Computed values

triclinic CuNi₃O₆ [P1̄] by DFT (r2SCAN) -> crystallographic density Dx 5.47 g/cm3, energy relative to competing phases 27 meV per atom, energy of cohesion 4.44 eV/atom, density of states at the Fermi energy 0.16 per eV per atom